First-principles data

compound	space group	system	theory	remark	activation energy of Na's diffusion with 2% of its sites empty, in dynamics under a universal potential [eV]
BaNa4O3	#148	element: Na, temperature: 600, vacancies: 2	PET-MAD, by classical dynamics	the mean slope of a curved Arrhenius plot	0.41